Computed values

1. Cd2ZnHgSe2Te2 [Cm]: OFR2 (remark: doubtful: it includes the strain energy of another functional's geometry) ΔE_mix vs. R3m CdZnSeTe and R3m CdHgSeTe -2.148 meV atom⁻¹